First-principles data

r2SCAN predicts that hydrogen at an interstitial site in Al1 Co3 Sc2 [P6_3/mmc] has a change of the cell's net moment with one H atom added of 0.03 μB and a net moment lost on adding one H atom of -0.03 μB.
r²SCAN+rVV10 predicts that hydrogen at an interstitial site in Bi1 In4 Te3 [R-3m] has a change of the cell's net moment with one H atom added of 0.00 μB.
r2SCAN gives hydrogen at an interstitial site in Ca1 Ga4 [C2/m] a change of the cell's net moment with one H atom added of 0.00 μB.
r2SCAN gives interstitial H in NbGeAs [Pnma] a change of the cell's net moment with one H atom added of 0.00 μB.